First-principles data

- Y7Rh3 (P63mc): r²SCAN+SOC N(E) within ~0.4 eV of EF 1.020 states/eV per atom